Relaxed structures from a DFT study of C on Si's site at the Si core of the basal 30° Shockley partial in SiC (P63mc)

They can include metastable forms and reference structures, such as a clean host or a free molecule. Learned potentials proposed many of the starting structures, and made any amorphous part.

The defect in the dipole's cell (C449Si447), relaxed in r2SCAN:
896
Lattice="19.1785 -20.1684 -0.681 18.2296 20.1684 0.7312 0 0 12.3107" pbc="T T T"
Si 11.87 0.264 0.047
Si 20.827 -2.195 0.131
C 15.4 -0.33 0.087
C 27.58 0.589 0.086
C 17.265 -17.957 0.193
Si 20.831 -17.332 0.196
C 20.885 -15.441 0.25
C 20.902 -5.348 0.241
Si 19.11 -4.726 0.228
C 19.06 -2.831 0.158
C 24.469 -2.755 0.183
Si 15.495 -2.219 0.193
Si 26.259 -2.078 0.204
C 15.55 -15.435 0.287
Si 19.111 -14.809 0.261
C 19.14 -12.913 0.292
C 24.501 -12.925 0.314
Si 15.584 -12.289 0.326
Si 20.925 -12.288 0.292
C 15.592 -10.405 0.326
C 20.933 -10.395 0.303
Si 17.369 -9.772 0.303
Si 22.715 -9.758 0.323
C 17.363 -7.879 0.284
C 22.709 -7.855 0.317
Si 15.583 -7.262 0.299
Si 20.921 -7.24 0.283
C 15.564 -5.376 0.272
Si 13.784 -4.757 0.312
Si 24.492 -4.671 0.276
C 13.745 -2.863 0.276
Si 10.251 -2.319 0.337
C 13.804 -12.906 0.365
C 10.257 -10.397 0.428
C 26.288 -10.401 0.384
Si 12.036 -9.778 0.377
C 12.033 -7.896 0.357
Si 10.253 -7.288 0.418
Si 26.287 -7.206 0.391
C 10.25 -5.416 0.422
C 26.286 -5.294 0.358
Si 28.071 -9.765 0.451
C 28.067 -7.852 0.477
Si 8.479 -4.786 0.496
Si 29.892 -4.687 0.538
C 8.487 -2.907 0.536
C 31.669 -5.345 0.596
C 29.932 -2.785 0.595
Si 8.666 0.247 0.592
C 3.217 -2.845 0.666
Si 4.996 -2.222 0.651
Si 31.744 -2.185 0.687
C 5.07 -0.327 0.749
C 31.852 -0.292 0.83
Si 3.321 0.312 0.778
Si 35.411 0.321 0.838
Si 30.108 0.36 0.897
C 3.422 2.203 0.874
Si 7.049 2.788 0.938
C 8.847 2.115 0.989
C 30.207 2.249 1.03
Si 33.735 2.845 0.963
C 7.089 4.686 0.996
Si 5.302 5.339 0.965
Si 7.111 7.863 1.041
Si 28.483 2.953 1.132
Si 10.698 5.297 1.122
Si 32.015 5.373 1.071
C 10.69 7.213 1.124
C 28.485 4.809 1.157
Si 26.711 5.41 1.24
C 26.708 7.289 1.232
Si 12.472 7.854 1.206
Si 28.486 7.897 1.172
C 12.464 9.755 1.216
Si 24.927 10.395 1.228
C 24.929 12.277 1.223
Si 12.47 12.927 1.248
C 24.982 2.259 1.321
C 12.498 4.684 1.259
C 23.181 4.753 1.322
Si 16.078 5.35 1.327
Si 21.405 5.374 1.342
C 16.053 7.247 1.283
C 21.385 7.265 1.309
Si 17.828 7.877 1.304
Si 23.156 7.891 1.284
C 17.818 9.766 1.292
C 23.15 9.772 1.265
Si 14.248 10.392 1.262
Si 19.596 10.399 1.292
C 14.251 12.293 1.282
C 19.602 12.292 1.3
Si 17.826 12.916 1.308
Si 23.158 12.907 1.27
C 17.85 14.806 1.34
C 23.173 14.79 1.301
Si 16.078 15.44 1.339
Si 21.409 15.431 1.337
Si 25.084 0.372 1.42
C 14.343 2.189 1.422
C 19.709 2.217 1.426
Si 12.525 2.786 1.354
Si 17.92 2.837 1.426
Si 23.217 2.869 1.372
C 17.867 4.726 1.358
C 16.127 17.335 1.4
Si 17.917 17.964 1.417
C 23.36 -0.292 1.515
Si 19.815 0.322 1.532
C 17.995 19.86 1.496
C 18.066 -0.321 1.573
Si 14.456 0.298 1.6
C 19.927 -17.959 1.721
Si 18.162 -17.329 1.74
C 16.399 -2.846 1.731
C 21.742 -2.816 1.692
Si 18.156 -2.209 1.685
Si 23.515 -2.171 1.686
C 12.666 -0.352 1.694
C 18.213 -15.439 1.795
Si 16.444 -14.806 1.826
Si 21.79 -14.814 1.798
C 21.818 -12.915 1.829
Si 18.251 -12.29 1.836
C 18.26 -10.401 1.84
Si 20.039 -9.766 1.838
C 14.695 -7.882 1.847
C 20.032 -7.869 1.824
Si 18.249 -7.252 1.816
C 18.229 -5.363 1.779
C 23.59 -5.32 1.813
Si 16.444 -4.739 1.792
Si 21.789 -4.712 1.773
C 27.222 -2.721 1.814
Si 12.831 -2.235 1.808
C 16.47 -12.913 1.856
Si 12.922 -12.28 1.915
Si 23.606 -12.292 1.851
C 12.927 -10.402 1.907
C 23.61 -10.393 1.868
Si 14.702 -9.774 1.868
Si 25.394 -9.756 1.913
C 25.389 -7.844 1.919
Si 12.914 -7.268 1.884
Si 23.602 -7.221 1.858
C 12.895 -5.381 1.867
Si 11.115 -4.76 1.944
Si 27.197 -4.65 1.901
Si 9.364 -9.779 1.975
C 9.362 -7.902 1.962
Si 7.589 -7.279 2.022
Si 28.967 -7.219 2.032
C 7.598 -5.403 2.046
C 28.979 -5.313 2.048
C 11.069 -2.833 1.951
Si 5.838 -4.751 2.106
Si 7.664 -2.26 2.118
Si 29.053 -2.153 2.139
Si 32.578 -4.719 2.158
C 5.875 -2.857 2.164
C 32.625 -2.821 2.225
Si 2.344 -2.208 2.216
C 7.825 -0.368 2.196
Si 27.637 0.548 2.21
Si 34.425 -2.2 2.266
C 2.414 -0.313 2.294
Si 0.661 0.319 2.317
Si 6.023 0.287 2.278
C 29.244 -0.284 2.427
C 34.507 -0.305 2.364
Si 32.744 0.33 2.398
C 6.123 2.175 2.445
Si 4.341 2.82 2.43
C 32.842 2.219 2.497
C 4.393 4.714 2.488
Si 9.781 2.727 2.62
Si 31.091 2.863 2.567
C 9.791 4.646 2.626
C 31.124 4.749 2.616
Si 8 5.31 2.559
C 8.008 7.223 2.585
C 27.614 2.339 2.672
Si 29.367 5.406 2.692
C 29.374 7.286 2.702
Si 9.793 7.851 2.653
C 9.787 9.757 2.679
Si 11.569 10.394 2.745
Si 25.851 2.915 2.817
C 25.828 4.787 2.797
Si 13.396 5.33 2.8
Si 24.055 5.395 2.844
C 13.375 7.232 2.76
C 24.044 7.279 2.821
Si 15.154 7.867 2.811
Si 20.494 7.884 2.846
Si 25.818 7.899 2.777
C 15.143 9.76 2.807
C 20.486 9.77 2.83
C 25.816 9.773 2.759
Si 16.925 10.395 2.829
Si 22.262 10.4 2.809
C 11.57 12.302 2.772
C 16.93 12.292 2.843
C 22.267 12.289 2.811
Si 15.151 12.917 2.831
Si 20.495 12.914 2.839
C 26.081 -0.236 2.946
C 11.608 2.135 2.896
C 22.355 2.232 2.929
Si 15.242 2.824 2.95
C 15.192 4.714 2.867
C 20.528 4.737 2.893
Si 18.746 5.361 2.89
C 18.721 7.256 2.85
C 15.175 14.81 2.862
C 20.515 14.801 2.87
Si 18.747 15.436 2.888
C 18.791 17.33 2.946
Si 22.457 0.34 3.041
C 17.041 2.206 2.975
Si 20.577 2.848 2.952
C 15.408 -0.335 3.131
C 20.71 -0.31 3.088
Si 17.155 0.311 3.087
C 19.057 -2.832 3.237
Si 20.823 -2.197 3.21
C 17.265 -17.957 3.27
Si 20.832 -17.333 3.272
C 20.885 -15.442 3.327
Si 19.111 -14.809 3.339
C 15.565 -5.377 3.346
C 20.901 -5.35 3.319
Si 19.109 -4.727 3.307
C 13.746 -2.868 3.333
C 24.459 -2.779 3.258
Si 15.496 -2.223 3.258
Si 26.248 -2.11 3.269
Si 11.794 0.254 3.295
C 15.549 -15.435 3.364
C 13.804 -12.906 3.443
C 19.14 -12.913 3.37
C 24.499 -12.922 3.392
Si 15.583 -12.29 3.402
Si 20.925 -12.288 3.369
C 15.592 -10.405 3.401
C 20.932 -10.396 3.38
Si 17.369 -9.772 3.38
Si 22.715 -9.76 3.4
C 12.034 -7.896 3.434
C 17.363 -7.879 3.36
C 22.708 -7.857 3.392
Si 15.584 -7.262 3.376
Si 20.92 -7.241 3.361
C 26.286 -5.296 3.432
Si 13.785 -4.759 3.384
Si 24.485 -4.683 3.353
C 10.257 -10.395 3.506
C 26.288 -10.401 3.461
Si 12.036 -9.778 3.453
Si 28.071 -9.765 3.528
Si 10.253 -7.29 3.486
Si 26.287 -7.208 3.467
C 10.248 -5.418 3.493
C 28.068 -7.852 3.553
Si 8.476 -4.793 3.585
Si 29.893 -4.695 3.624
C 8.475 -2.918 3.646
Si 10.23 -2.318 3.598
C 31.671 -5.347 3.675
C 3.217 -2.844 3.738
C 29.934 -2.797 3.691
Si 4.997 -2.222 3.72
Si 31.743 -2.185 3.774
C 5.079 -0.327 3.793
Si 3.324 0.312 3.835
Si 8.594 0.262 3.841
C 31.84 -0.292 3.927
Si 35.412 0.321 3.915
C 3.424 2.202 3.949
Si 30.078 0.355 3.992
Si 7.035 2.803 4.023
Si 33.735 2.844 4.04
Si 5.298 5.344 4.043
C 8.812 2.138 4.086
C 30.198 2.238 4.105
C 7.081 4.696 4.075
Si 32.015 5.372 4.149
Si 7.111 7.862 4.118
C 10.219 -0.507 4.16
Si 28.465 2.908 4.21
C 28.479 4.787 4.238
Si 10.7 5.298 4.197
C 10.691 7.213 4.2
C 12.504 4.688 4.33
Si 26.71 5.41 4.318
C 26.708 7.29 4.31
Si 12.473 7.853 4.283
Si 28.486 7.9 4.25
C 12.465 9.755 4.294
C 23.15 9.775 4.343
Si 14.248 10.391 4.339
Si 24.927 10.397 4.305
C 24.929 12.279 4.3
Si 12.472 12.926 4.326
Si 23.158 12.908 4.345
C 25.002 2.263 4.383
Si 12.539 2.796 4.426
Si 23.227 2.866 4.444
C 17.866 4.725 4.436
C 23.183 4.753 4.398
Si 16.077 5.348 4.406
Si 21.405 5.373 4.419
C 16.052 7.245 4.362
C 21.384 7.265 4.387
Si 17.828 7.876 4.382
Si 23.154 7.895 4.361
C 17.818 9.766 4.37
Si 19.596 10.399 4.37
C 14.252 12.292 4.36
C 19.602 12.292 4.378
Si 17.826 12.916 4.387
C 17.85 14.805 4.418
C 23.173 14.791 4.374
Si 16.078 15.439 4.416
Si 21.408 15.431 4.413
Si 25.132 0.375 4.472
C 14.36 2.191 4.495
C 19.706 2.215 4.506
Si 17.918 2.835 4.505
C 16.127 17.335 4.477
Si 17.917 17.964 4.495
C 23.378 -0.285 4.576
Si 19.805 0.32 4.612
C 17.994 19.859 4.574
C 18.049 -0.32 4.654
Si 14.541 0.297 4.663
C 19.928 -17.96 4.799
Si 18.161 -17.331 4.819
Si 21.789 -4.713 4.85
C 16.388 -2.843 4.81
C 21.741 -2.817 4.767
Si 18.149 -2.209 4.763
Si 23.514 -2.17 4.757
C 12.851 -0.367 4.751
C 18.212 -15.441 4.873
Si 16.442 -14.808 4.904
Si 21.787 -14.81 4.877
C 16.468 -12.914 4.934
C 21.816 -12.912 4.907
Si 18.25 -12.29 4.913
Si 23.605 -12.292 4.929
C 18.259 -10.401 4.918
C 23.61 -10.393 4.947
Si 14.706 -9.78 4.945
Si 20.038 -9.767 4.916
C 14.706 -7.896 4.925
C 20.031 -7.87 4.901
Si 18.247 -7.252 4.894
Si 23.6 -7.227 4.935
C 12.929 -5.421 4.945
C 18.225 -5.363 4.857
C 23.587 -5.331 4.89
Si 16.439 -4.738 4.87
C 27.2 -2.728 4.891
Si 12.876 -2.262 4.881
Si 12.921 -12.28 4.992
C 12.927 -10.401 4.985
Si 25.394 -9.757 4.991
C 9.365 -7.895 5.042
C 25.39 -7.845 4.996
Si 12.931 -7.289 4.962
Si 11.155 -4.839 5.018
Si 27.19 -4.655 4.979
C 11.169 -3.01 5.021
Si 9.366 -9.777 5.054
Si 7.588 -7.281 5.102
Si 28.966 -7.222 5.111
C 7.59 -5.407 5.126
C 28.974 -5.318 5.129
Si 5.828 -4.757 5.184
Si 32.58 -4.721 5.237
C 5.842 -2.87 5.243
Si 7.601 -2.252 5.199
Si 29.021 -2.146 5.222
C 32.631 -2.825 5.304
Si 2.35 -2.209 5.294
Si 34.427 -2.2 5.344
C 7.614 -0.358 5.296
C 2.431 -0.313 5.371
C 34.515 -0.306 5.44
Si 0.666 0.317 5.395
Si 5.927 0.303 5.369
C 29.159 -0.263 5.513
Si 32.759 0.33 5.47
C 6.099 2.189 5.525
Si 4.331 2.832 5.51
C 32.84 2.219 5.574
Si 31.088 2.859 5.64
C 4.386 4.721 5.566
Si 8.002 5.311 5.636
Si 9.8 2.74 5.687
C 9.797 4.653 5.702
C 31.121 4.747 5.692
C 8.008 7.223 5.663
Si 9.793 7.851 5.73
C 27.589 2.369 5.77
Si 29.366 5.409 5.762
C 13.374 7.229 5.839
C 29.374 7.287 5.778
C 9.787 9.757 5.757
C 25.816 9.776 5.836
Si 11.569 10.394 5.823
C 11.569 12.302 5.85
C 10.245 -0.516 5.901
Si 25.838 2.927 5.896
C 15.191 4.713 5.948
C 25.82 4.795 5.876
Si 13.394 5.326 5.881
Si 24.051 5.399 5.922
C 18.722 7.255 5.928
C 24.042 7.283 5.898
Si 15.154 7.866 5.889
Si 20.494 7.884 5.924
Si 25.817 7.901 5.854
C 15.143 9.759 5.885
C 20.486 9.77 5.908
Si 16.925 10.395 5.907
Si 22.263 10.402 5.887
C 16.931 12.291 5.92
C 22.268 12.291 5.889
Si 15.152 12.916 5.909
Si 20.495 12.915 5.917
C 15.177 14.808 5.94
C 20.516 14.803 5.948
C 25.95 -0.286 6.03
C 11.639 2.154 5.956
C 22.365 2.23 6.005
Si 15.238 2.823 6.031
Si 20.583 2.847 6.028
C 20.53 4.736 5.97
Si 18.748 5.361 5.967
Si 18.747 15.437 5.966
C 18.793 17.332 6.024
Si 22.468 0.337 6.109
Si 27.589 0.552 6.131
C 17.039 2.206 6.058
C 15.402 -0.33 6.243
C 20.717 -0.31 6.163
Si 11.871 0.264 6.202
Si 17.154 0.311 6.187
C 17.261 -17.958 6.35
C 19.058 -2.832 6.312
C 24.435 -2.798 6.336
Si 15.496 -2.219 6.349
Si 20.824 -2.198 6.286
Si 26.21 -2.136 6.345
Si 20.831 -17.332 6.352
C 15.546 -15.438 6.444
C 20.885 -15.442 6.405
Si 19.11 -14.809 6.416
C 19.14 -12.913 6.447
Si 20.924 -12.288 6.447
C 17.363 -7.879 6.44
Si 20.92 -7.242 6.438
C 15.565 -5.376 6.427
C 20.9 -5.351 6.396
Si 19.109 -4.728 6.383
Si 24.476 -4.694 6.431
C 13.746 -2.863 6.431
C 13.801 -12.909 6.522
C 24.501 -12.925 6.47
Si 15.581 -12.291 6.482
C 15.591 -10.406 6.481
C 20.932 -10.396 6.458
C 26.288 -10.401 6.539
Si 12.036 -9.78 6.533
Si 17.368 -9.772 6.458
Si 22.714 -9.76 6.479
C 12.033 -7.896 6.513
C 22.708 -7.858 6.472
Si 15.583 -7.262 6.455
Si 26.286 -7.209 6.546
C 26.282 -5.297 6.511
Si 13.784 -4.757 6.467
Si 10.251 -2.319 6.493
C 10.258 -10.4 6.585
Si 28.071 -9.765 6.606
C 28.068 -7.852 6.632
Si 10.253 -7.289 6.574
C 10.25 -5.416 6.577
Si 8.479 -4.787 6.652
Si 29.894 -4.695 6.7
C 8.487 -2.908 6.691
Si 8.666 0.247 6.747
C 31.671 -5.348 6.753
C 3.217 -2.845 6.822
C 29.936 -2.798 6.761
Si 4.996 -2.222 6.806
Si 31.747 -2.19 6.848
C 5.07 -0.327 6.904
Si 3.32 0.312 6.933
C 31.87 -0.297 6.995
Si 35.405 0.32 6.997
C 3.422 2.203 7.029
Si 30.134 0.342 7.07
C 8.847 2.115 7.145
Si 7.049 2.788 7.094
Si 33.729 2.841 7.12
Si 5.302 5.339 7.12
C 30.196 2.239 7.182
C 7.089 4.686 7.151
Si 32.009 5.369 7.228
Si 7.111 7.862 7.196
Si 28.475 2.963 7.297
C 28.485 4.818 7.321
Si 10.698 5.298 7.278
C 10.69 7.213 7.279
Si 28.486 7.893 7.331
C 12.498 4.684 7.414
Si 26.707 5.416 7.396
C 16.053 7.246 7.439
C 26.706 7.293 7.387
Si 12.473 7.854 7.361
Si 23.154 7.895 7.44
C 12.464 9.755 7.371
C 17.818 9.766 7.448
C 23.15 9.775 7.422
Si 14.248 10.391 7.417
Si 19.597 10.399 7.448
Si 24.927 10.396 7.384
C 14.252 12.292 7.438
C 24.929 12.278 7.379
Si 12.472 12.926 7.404
Si 23.158 12.907 7.426
C 25.001 2.251 7.467
Si 12.526 2.786 7.509
Si 23.227 2.864 7.525
C 17.868 4.726 7.514
C 23.183 4.752 7.477
Si 16.079 5.35 7.483
Si 21.406 5.372 7.498
C 21.384 7.264 7.465
Si 17.829 7.876 7.46
C 19.602 12.293 7.455
Si 17.826 12.916 7.464
C 17.85 14.806 7.495
C 23.173 14.79 7.456
Si 16.077 15.44 7.495
Si 21.408 15.431 7.493
Si 25.078 0.352 7.583
C 14.343 2.189 7.578
C 19.713 2.216 7.583
Si 17.923 2.836 7.582
C 16.125 17.336 7.558
Si 17.915 17.964 7.574
C 18.072 -0.321 7.732
C 23.35 -0.297 7.678
Si 19.823 0.321 7.692
C 17.99 19.86 7.653
C 21.735 -2.821 7.848
Si 18.158 -2.209 7.841
Si 23.505 -2.181 7.841
C 12.666 -0.352 7.85
Si 14.457 0.298 7.756
C 19.926 -17.959 7.876
Si 18.161 -17.329 7.896
C 18.212 -15.44 7.95
C 18.229 -5.363 7.936
Si 16.445 -4.739 7.948
Si 21.786 -4.716 7.929
C 16.4 -2.846 7.887
Si 16.442 -14.807 7.981
Si 21.791 -14.814 7.953
C 16.469 -12.914 8.011
C 21.818 -12.915 7.984
Si 18.25 -12.29 7.991
Si 23.606 -12.291 8.006
C 18.26 -10.401 7.996
C 23.61 -10.393 8.024
Si 14.7 -9.775 8.023
Si 20.039 -9.766 7.994
C 14.694 -7.884 8.003
C 20.033 -7.869 7.98
Si 12.913 -7.269 8.039
Si 18.25 -7.252 7.972
Si 23.6 -7.227 8.015
C 12.896 -5.381 8.023
C 23.585 -5.332 7.973
C 27.205 -2.721 7.966
Si 12.831 -2.235 7.963
Si 12.918 -12.285 8.072
C 12.925 -10.405 8.063
Si 9.364 -9.78 8.131
Si 25.394 -9.757 8.069
C 9.362 -7.903 8.118
C 25.389 -7.845 8.075
Si 11.115 -4.76 8.099
Si 27.191 -4.651 8.057
C 11.069 -2.833 8.106
Si 7.589 -7.279 8.178
Si 28.966 -7.219 8.19
C 7.598 -5.403 8.201
C 28.975 -5.311 8.209
Si 5.838 -4.751 8.261
Si 32.576 -4.718 8.318
C 5.875 -2.857 8.319
Si 7.664 -2.26 8.273
Si 29.045 -2.154 8.302
C 32.621 -2.82 8.389
Si 2.344 -2.208 8.372
Si 34.421 -2.2 8.426
C 7.825 -0.368 8.351
C 2.414 -0.313 8.449
Si 6.023 0.287 8.433
C 34.499 -0.305 8.53
Si 0.659 0.319 8.473
Si 27.629 0.544 8.488
C 29.262 -0.291 8.615
Si 32.733 0.328 8.571
C 6.124 2.175 8.6
Si 4.341 2.82 8.585
C 4.393 4.714 8.643
C 32.834 2.216 8.657
Si 31.08 2.854 8.728
Si 8 5.31 8.715
C 8.008 7.223 8.74
Si 9.781 2.727 8.775
C 9.791 4.646 8.781
C 31.118 4.742 8.775
Si 9.792 7.851 8.808
C 9.787 9.757 8.835
C 27.616 2.356 8.861
Si 29.358 5.39 8.863
C 13.376 7.232 8.916
C 29.37 7.275 8.867
Si 25.818 7.897 8.934
C 25.816 9.772 8.915
Si 11.569 10.395 8.901
C 11.569 12.303 8.928
Si 25.854 2.917 8.977
C 15.193 4.713 9.023
C 20.531 4.735 9.049
C 25.827 4.788 8.952
Si 13.396 5.33 8.955
Si 18.748 5.36 9.046
Si 24.056 5.394 8.999
C 18.722 7.255 9.006
C 24.043 7.279 8.976
Si 15.155 7.867 8.966
Si 20.495 7.884 9.002
C 15.143 9.76 8.962
C 20.486 9.77 8.986
Si 16.925 10.395 8.985
Si 22.263 10.4 8.966
C 16.93 12.292 8.998
C 22.267 12.289 8.967
Si 15.15 12.918 8.986
Si 20.495 12.914 8.995
C 15.174 14.81 9.019
C 20.515 14.801 9.026
Si 18.747 15.436 9.044
C 26.061 -0.249 9.131
C 11.608 2.135 9.052
C 17.041 2.206 9.13
C 22.366 2.23 9.086
Si 15.242 2.824 9.105
Si 20.584 2.847 9.108
C 18.791 17.33 9.102
Si 17.157 0.311 9.244
Si 22.478 0.338 9.21
C 15.41 -0.334 9.287
C 20.724 -0.309 9.255
C 17.264 -17.957 9.426
Si 20.833 -17.333 9.427
C 19.06 -2.831 9.395
C 24.451 -2.785 9.411
Si 15.496 -2.223 9.413
Si 20.827 -2.196 9.369
Si 26.236 -2.115 9.428
C 15.55 -15.435 9.519
C 20.886 -15.442 9.482
Si 19.111 -14.809 9.493
C 19.14 -12.913 9.524
C 24.499 -12.922 9.547
Si 20.925 -12.288 9.525
C 20.933 -10.396 9.536
Si 17.369 -9.772 9.535
C 17.363 -7.879 9.516
Si 15.583 -7.262 9.532
Si 20.921 -7.241 9.518
C 15.565 -5.377 9.501
C 20.901 -5.349 9.477
Si 13.785 -4.759 9.539
Si 19.11 -4.726 9.464
Si 24.482 -4.685 9.508
C 13.746 -2.868 9.488
Si 11.794 0.254 9.45
C 13.805 -12.908 9.599
Si 15.584 -12.29 9.557
C 15.592 -10.405 9.556
C 26.288 -10.401 9.617
Si 12.035 -9.779 9.608
Si 22.715 -9.759 9.557
C 12.033 -7.897 9.59
C 22.709 -7.856 9.552
Si 10.253 -7.29 9.641
Si 26.286 -7.207 9.623
C 10.248 -5.418 9.648
C 26.284 -5.295 9.589
C 10.256 -10.397 9.662
Si 28.071 -9.765 9.683
C 28.067 -7.852 9.709
Si 8.476 -4.792 9.74
C 31.665 -5.342 9.832
Si 29.886 -4.684 9.788
C 8.475 -2.918 9.802
Si 10.23 -2.318 9.753
C 3.218 -2.844 9.893
C 29.916 -2.779 9.866
Si 4.998 -2.222 9.875
Si 31.73 -2.182 9.939
C 5.079 -0.327 9.948
Si 3.325 0.312 9.99
Si 8.593 0.262 9.997
C 31.809 -0.29 10.114
Si 35.412 0.321 10.073
C 3.425 2.202 10.104
Si 30.027 0.362 10.201
C 8.812 2.138 10.241
Si 7.035 2.803 10.179
Si 33.734 2.845 10.196
C 7.081 4.696 10.231
Si 5.298 5.344 10.199
C 10.219 -0.507 10.315
C 30.195 2.237 10.274
Si 32.015 5.371 10.304
Si 7.111 7.862 10.274
Si 28.447 2.853 10.422
C 28.468 4.752 10.426
Si 10.7 5.298 10.352
C 10.69 7.213 10.356
Si 12.473 7.854 10.439
Si 28.484 7.898 10.409
C 12.464 9.755 10.449
C 25.011 2.267 10.543
C 12.504 4.688 10.485
Si 26.71 5.397 10.479
C 16.052 7.246 10.517
C 21.386 7.263 10.543
C 26.709 7.281 10.467
Si 17.828 7.876 10.537
Si 23.157 7.891 10.518
C 17.817 9.766 10.526
C 23.151 9.772 10.5
Si 14.247 10.392 10.495
Si 19.596 10.399 10.526
Si 24.927 10.396 10.461
C 14.25 12.294 10.515
C 19.602 12.292 10.533
C 24.929 12.279 10.456
Si 12.469 12.929 10.482
Si 17.826 12.916 10.542
Si 23.158 12.907 10.501
C 23.173 14.791 10.529
C 14.359 2.191 10.649
Si 12.539 2.796 10.581
Si 23.235 2.864 10.602
C 17.866 4.725 10.592
C 23.187 4.751 10.555
Si 16.077 5.348 10.561
Si 21.408 5.372 10.576
C 17.85 14.805 10.573
Si 16.078 15.439 10.572
Si 21.409 15.431 10.568
C 16.128 17.334 10.634
Si 25.195 0.389 10.668
C 19.708 2.216 10.661
Si 17.919 2.835 10.66
Si 17.917 17.964 10.651
C 17.995 19.86 10.731
C 18.05 -0.319 10.81
C 23.424 -0.279 10.763
Si 14.54 0.297 10.817
Si 19.808 0.321 10.77
C 21.75 -2.811 10.926
Si 18.15 -2.208 10.919
Si 23.527 -2.163 10.917
C 12.85 -0.367 10.906
C 19.93 -17.96 10.954
Si 18.163 -17.33 10.973
C 18.213 -15.44 11.028
Si 21.788 -14.81 11.032
Si 18.247 -7.251 11.05
C 18.226 -5.362 11.013
Si 16.439 -4.737 11.026
Si 21.792 -4.709 11.007
C 16.388 -2.842 10.966
C 27.186 -2.724 11.047
Si 12.876 -2.262 11.036
Si 16.444 -14.806 11.058
C 16.469 -12.912 11.089
C 21.817 -12.912 11.062
Si 12.922 -12.28 11.147
Si 18.251 -12.289 11.068
Si 23.605 -12.291 11.085
C 12.927 -10.401 11.14
C 18.259 -10.401 11.073
C 23.61 -10.393 11.103
Si 14.706 -9.779 11.101
Si 20.039 -9.766 11.072
Si 25.394 -9.756 11.147
C 14.706 -7.895 11.08
C 20.031 -7.869 11.058
Si 12.93 -7.289 11.117
Si 23.602 -7.221 11.094
C 12.929 -5.421 11.1
C 23.591 -5.321 11.052
Si 27.187 -4.649 11.137
Si 9.366 -9.776 11.209
C 9.365 -7.895 11.196
C 25.39 -7.843 11.153
Si 11.155 -4.839 11.173
C 11.169 -3.01 11.176
Si 7.588 -7.28 11.257
Si 28.964 -7.22 11.267
C 7.59 -5.407 11.281
C 28.969 -5.316 11.286
Si 5.828 -4.757 11.339
Si 32.58 -4.719 11.392
C 5.842 -2.87 11.399
Si 7.601 -2.252 11.355
Si 2.351 -2.209 11.449
Si 28.974 -2.096 11.4
C 32.631 -2.825 11.46
Si 34.426 -2.2 11.499
C 7.614 -0.358 11.451
C 2.433 -0.313 11.526
Si 0.669 0.318 11.549
Si 5.927 0.303 11.524
C 34.514 -0.305 11.596
Si 32.757 0.333 11.63
C 6.099 2.189 11.68
C 32.844 2.222 11.73
Si 4.331 2.832 11.666
C 4.387 4.721 11.721
C 28.97 -0.17 11.764
Si 9.8 2.74 11.843
Si 31.093 2.863 11.8
C 31.125 4.75 11.848
Si 8.002 5.311 11.792
C 8.008 7.223 11.818
C 9.797 4.653 11.858
Si 29.367 5.407 11.92
C 29.375 7.286 11.933
Si 9.793 7.851 11.886
C 9.787 9.757 11.912
C 27.581 2.165 12.002
C 25.838 4.763 12.037
Si 13.394 5.326 12.036
C 13.374 7.23 11.994
Si 15.154 7.866 12.044
Si 25.82 7.897 12.01
C 15.143 9.76 12.04
C 25.817 9.773 11.992
Si 11.569 10.395 11.978
Si 22.263 10.401 12.043
C 11.568 12.303 12.005
C 22.268 12.29 12.044
C 10.245 -0.516 12.055
C 11.639 2.154 12.111
Si 25.853 2.881 12.071
C 15.191 4.713 12.103
C 20.53 4.736 12.125
Si 18.748 5.361 12.122
Si 24.061 5.384 12.079
C 18.722 7.255 12.083
C 24.048 7.272 12.054
Si 20.495 7.884 12.079
C 20.486 9.77 12.063
Si 16.925 10.395 12.062
C 16.93 12.292 12.075
Si 15.151 12.917 12.064
Si 20.495 12.915 12.072
C 15.176 14.809 12.095
C 20.517 14.802 12.103
Si 18.748 15.437 12.121
C 26.165 -0.16 12.233
C 17.038 2.206 12.212
C 22.363 2.232 12.159
Si 15.238 2.823 12.186
Si 20.582 2.848 12.183
C 18.795 17.332 12.179
C 20.721 -0.308 12.318
Si 17.151 0.312 12.341
Si 22.474 0.34 12.266
